First-principles data

Compound & Symmetry & Case & Theory & Remark & Formation energy [eV atom⁻¹] & measured \\
\hline
PdAg₇ & Pmm2 & - & PW91 & doubtful: it includes the strain energy of another functional's geometry & 0.0 & - \\
PbZrO2Se & P4/mmm & - & DFT-PBEsol & - & -1.9 & - \\
MgO2 & P42/mnm & - & RPBE & - & -0.7 & MgO2 (Pa-3): formation enthalpy = -148.9 kcal/mol, or -2.152 eV/atom (298 K) \\
PtSSe & P3m1 & P3m1 order with 38% unlike pairs & rev-vdW-DF2 & doubtful: it includes the strain energy of another functional's geometry & -0.4 & - \\
BaPbRu₂O₆ & P4/mmm & - & MACE-MPA-0 (machine-learned potential) & - & -1.5 & - \\
Hf₃Si₃N₈ & Imm2 & - & DFT (r2SCAN) & doubtful & -1.3 & - \\
NbWV2Ge8 & Pmmm & - & AM05 & - & -0.2 & - \\
LaI2 & - & sheet & MACE-MPA-0 (machine-learned potential) & - & -1.6 & - \\
ordered Hf₀.₂Zr₀.₈S₂ & R-3m & - & MACE-MPA-0 (machine-learned potential) & - & -1.3 & - \\
PbGe₂S₃ & P-3m1 & - & PW91 & doubtful: it includes the strain energy of another functional's geometry & -0.3 & - \\
Rh₂CoPtAl₄ & P4/mmm & - & WC & doubtful: it includes the strain energy of another functional's geometry & -0.9 & - \\
RuPdNi₂Ge₄ & Pm & - & DFT-PBEsol & - & -0.4 & - \\
HfSnSi2O8 & I-4m2 & - & DFT-PBE & - & -2.6 & - \\
WMo₂ReS₈ & Pmm2 & - & MACE-MPA-0 (machine-learned potential) & doubtful: it includes the strain energy of another functional's geometry & -0.7 & - \\
GeSiCSn & R3m & - & rev-vdW-DF2 & - & 0.2 & - \\
SiSn & Fm-3m & - & DFT-PBE & - & 0.4 & - \\
Zr₃Ta₃C₄Ge₂ & P3m1 & - & PET-OMat-S (machine-learned potential) & doubtful: it includes the strain energy of another functional's geometry & 0.0 & - \\
FeCl₂ & - & ultrathin sheet & MS2 & - & -0.9 & - \\
Ca3La3Sn2 & Pmmm & - & DFT-PBE & - & -0.4 & - \\
Ag2HfMoF12 & Cmmm & - & DFT (LDA) & doubtful: it includes the strain energy of another functional's geometry & -2.6 & - \\
Si₂CGe & Pmm2 & - & DFT-PBEsol & - & 0.4 & - \\
TaBiSb2O10 & Pm & - & DFT-PBE & - & -1.4 & - \\
ZnSnAs₂ & R3m & - & DFT (LDA) & - & -0.1 & ZnSnAs2 (I-42d): formation enthalpy = -58.6 kJ/mol \\
Hf2ZrTiSi4 & Pmm2 & - & PET-MAD-S 1.6 (machine-learned potential) & - & -0.5 & - \\